Computed values

[HSE06] PdRh (space group No. 123): D(E) averaged from about 0.2 eV below to about 0.2 eV above EF = 0.970 states/eV per atom, average electron speed at the Fermi level = 5.034 10⁵ m/s
[rVV10] Al5Ni2IrRu2 (space group No. 99), +1.5% uniaxial strain along [100]: D(E) averaged from about 0.2 eV below to about 0.2 eV above EF = 0.423 states/eV per atom
[PBEsol] In3Al2P2Sb3 (space group R3m) (remark: without LO-TO splitting): highest-frequency Γ mode without LO–TO splitting = 402 cm-1
[HSE06] CuGePTe (space group No. 160): calculated band gap Eg = 0.0 eV